Calculated properties

Crystal & Symmetry & Method & Result \\
\hline
Au$_{2}$CaSrBa & C2/m, No. 12 & DFT (r2SCAN) & mean Bader basin volume (Ba) 36.3 Å³; mean Bader basin volume (Sr) 29.2 Å³; mean Bader basin volume (Ca) 17.2 Å³; mean Bader basin volume (Au) 48.2 Å³ \\
Ir$_{2}$MgK$_{3}$O$_{9}$ & P6$_{3}$/mmc, No. 194 & DFT (r2SCAN) & mean Bader basin volume (K) 17.1 Å³; mean Bader basin volume (Mg) 4.6 Å³; mean Bader basin volume (Ir) 10.5 Å³; mean Bader basin volume (O) 13.6 Å³ \\
Y6Zn2Bi & Immm & DFT (r2SCAN) & mean Bader basin volume (Y) 23.4 Å³; mean Bader basin volume (Zn) 32.3 Å³; mean Bader basin volume (Bi) 47.9 Å³ \\
InMg$_{2}$Sc$_{3}$ & P4/mmm, No. 123 & DFT (r2SCAN) & mean Bader basin volume (Sc) 16.4 Å³; mean Bader basin volume (Mg) 25.6 Å³; mean Bader basin volume (In) 36.7 Å³ \\
C$_{11}$H$_{9}$Br$_{3}$Cu$_{2}$N$_{2}$O$_{2}$ & P-1, No. 2 & r²SCAN+rVV10 & mean Bader basin volume (N) 12.4 Å³; mean Bader basin volume (H) 5.7 Å³; mean Bader basin volume (Cu) 12.2 Å³; mean Bader basin volume (C) 10.0 Å³; mean Bader basin volume (O) 13.8 Å³; mean Bader basin volume (Br) 36.0 Å³ \\
VTiCP & P-6m2, No. 187 & DFT (r2SCAN) & mean Bader basin volume (Ti) 8.4 Å³; mean Bader basin volume (V) 8.5 Å³; mean Bader basin volume (C) 12.2 Å³; mean Bader basin volume (P) 17.9 Å³ \\
monoclinic NbWTe4 (niobium tungsten telluride) & Cm & r²SCAN+rVV10 & mean Bader basin volume (Nb) 14.8 Å³; mean Bader basin volume (W) 17.0 Å³; mean Bader basin volume (Te) 31.2 Å³ \\
Cu$_{3}$NiCa$_{3}$ & C2/m, No. 12 & DFT (r2SCAN) & mean Bader basin volume (Ca) 15.5 Å³; mean Bader basin volume (Ni) 21.2 Å³; mean Bader basin volume (Cu) 26.6 Å³ \\
LiCoSO$_{5}$H & P2$_{1}$/c, No. 14 & r²SCAN+U & mean Bader basin volume (Li) 3.1 Å³; mean Bader basin volume (Co) 9.6 Å³; mean Bader basin volume (H) 1.8 Å³; mean Bader basin volume (S) 3.4 Å³; mean Bader basin volume (O) 14.4 Å³ \\
Au$_{3}$Nb$_{13}$ & Pmmm, No. 47 & DFT (r2SCAN) & mean Bader basin volume (Nb) 16.7 Å³; mean Bader basin volume (Au) 23.1 Å³ \\
Cu$_{4}$Pd$_{7}$Fe & P-3m1, No. 164 & DFT (r2SCAN) & mean Bader basin volume (Fe) 10.2 Å³; mean Bader basin volume (Pd) 15.7 Å³; mean Bader basin volume (Cu) 11.1 Å³ \\
IrScY & Pnma, No. 62 & DFT (r2SCAN) & mean Bader basin volume (Y) 16.6 Å³; mean Bader basin volume (Sc) 12.1 Å³; mean Bader basin volume (Ir) 37.2 Å³ \\
Co$_{2}$Tl$_{3}$KCl$_{8}$ & P-3m1, No. 164 & r²SCAN+U+rVV10 & mean Bader basin volume (K) 19.0 Å³; mean Bader basin volume (Tl) 35.8 Å³; mean Bader basin volume (Co) 12.5 Å³; mean Bader basin volume (Cl) 32.9 Å³ \\
double perovskite TiMgGd$_{2}$O$_{6}$ & - & DFT (r2SCAN) & mean Bader basin volume (Gd) 14.0 Å³; mean Bader basin volume (Mg) 4.4 Å³; mean Bader basin volume (Ti) 6.7 Å³; mean Bader basin volume (O) 12.7 Å³ \\
Ag$_{3}$GdTe$_{3}$ & R-3, No. 148 & r²SCAN+rVV10 & mean Bader basin volume (Ag) 21.6 Å³; mean Bader basin volume (Gd) 18.7 Å³; mean Bader basin volume (Te) 35.7 Å³ \\
In$_{3}$BiK$_{4}$O$_{8}$ & R-3m, No. 166 & DFT (r2SCAN) & mean Bader basin volume (K) 17.8 Å³; mean Bader basin volume (Bi) 17.7 Å³; mean Bader basin volume (In) 12.6 Å³; mean Bader basin volume (O) 14.7 Å³ \\